Task: estimate the r²SCAN result for an Na atom inserted into amorphous GeSe (net charge +1, mean of per-cell minimum-energy sites) (remark: a learned potential made the glass).
Answer: Na Bader charge 0.85 e and total magnetisation 0.0 Bohr magnetons